InGaAsSb (space group R3m), neutral point defect $\mathrm{Sb_{i}}$, 28 atoms per supercell, pure elements as reference
functional: PBE
E$_{form}$: 1.92 eV

SnSi7C6Ge2 (space group Pm), neutral Sn-on-Si antisite (site 7 of 7), 32-atom cell, from the pure elements
functional: LDA
remark: doubtful: it includes the strain energy of another functional's geometry
E$_{form}$: 1.97 eV

nickel disilicide (space group I4/mcm), neutral point defect $\mathrm{Ni_{Si}}$, Si-rich chemical potentials, 24 atoms per supercell, biaxial ε$_{∥}$ = +0.8% in (001)
functional: PET-OMat-S (machine-learned potential)
E$_{form}$: 0.23 eV

silicon dioxide (space group P6$_{3}$22), neutral point defect $\mathrm{V_{O}}$ (site 2 of 2), supercell size: 36 atoms, chemical potential limit: O-rich
functional: revPBE+D3
remark: doubtful: it includes the strain energy of another functional's geometry
E$_{form}$: 4.74 eV